DFT results

wurtzite GaN (#186), F-for-N substitution, net spin 1 μB at charge +1 and 0 μB at charge 0 by HSE06 (remark: one charge is never the lowest (negative U)) => configuration coordinate displacement ΔQ for the +1/0 transition 5.06 amu^½ Å, max. atomic displacement, +1/0 0.47 Å
monoclinic HfO2, C-for-O substitution, on the O site with 3 Hf neighbours at a mean 2.08 Å, net spin 0 μB at charge +4 and 1 μB at charge +3, in a metastable form at charge +4 by r2SCAN (remark: it has rearranged away from the named sites) => configuration coordinate displacement ΔQ for the +4/+3 transition 2.87 amu^½ Å, max. atomic displacement, +4/+3 0.19 Å
low quartz (O2Si), H-Ga pair (H_i–Ga_Si), net spin 0 μB at charge 0 and 1 μB at charge -1 by DD-r²SCAN (remark: it has rearranged away from the named sites; one charge is never the lowest (negative U)) => configuration coordinate displacement ΔQ for the 0/-1 transition 8.82 amu^½ Å, max. atomic displacement, 0/-1 0.87 Å
zinc blende GeSi, C interstitial defect, an ordered alloy, net spin 1 μB at charge +1 and 0 μB at charge 0 by r2SCAN => configuration coordinate displacement ΔQ for the +1/0 transition 1.07 amu^½ Å, max. atomic displacement, +1/0 0.04 Å
beta-Si3N4 (P63/m), Os on Si's site, net spin 1 μB at charge -1 and 0 μB at charge -2, in a metastable form at charge -2 by DD-r²SCAN (remark: one charge is never the lowest (negative U); a lower electronic state was found) => configuration coordinate displacement ΔQ for the -1/-2 transition 2.47 amu^½ Å, max. atomic displacement, -1/-2 0.15 Å
diamond cubic Si, In-B pair (In_Si–B_Si), net spin 1 μB at charge -1 and 0 μB at charge -2 by HISS (remark: the pair isn't bound at some charges) => configuration coordinate displacement ΔQ for the -1/-2 transition 1.66 amu^½ Å, max. atomic displacement, -1/-2 0.12 Å
4H-CSi (#186), vacancy on the C sublattice, on the quasi-cubic site of C, net spin 0 μB at charge +2 and 1 μB at charge +1 by HSE06 => configuration coordinate displacement ΔQ for the +2/+1 transition 1.64 amu^½ Å, max. atomic displacement, +2/+1 0.17 Å
InGaZnO4 (P2/m), interstitial O, with its cations ordered, net spin 1 μB at charge -1 and 0 μB at charge -2 by HISS (remark: one charge is never the lowest (negative U)) => configuration coordinate displacement ΔQ for the -1/-2 transition 5.01 amu^½ Å, max. atomic displacement, -1/-2 0.58 Å